Simulation summary

Mn3FePt2 [P4/mmm]; LDA (VWN); magnetic moment per atom: 1.76 μB/atom
CS$_2$ [Pa$\bar{3}$, #205], at 2 GPa; DD-PBE0; calculated band gap: 4.88 eV
CuNi$_6$Ge [P$\bar{6}$m2, #187], [1$\bar{1}$00] axis strained by +3%, remaining dimensions unchanged; r2SCAN; electronic DOS in a window of about ±0.2 eV centered on the Fermi energy: 0.949 states/eV per atom; spin polarisation near the Fermi level: -59.74 %; highest spin magnetic moment among all atomic sites: 0.457 μ_B
Lu$_2$Ba$_2$S$_5$ [Ima2, #46]; PBEsol; unit cell dimension a: 19.38 Å; b-axis length: 7.479 Å; c-axis lattice parameter: 7.045 Å; mass per unit volume: 5.106 g/cc; average nearest-neighbour interatomic distance: 2.665 Å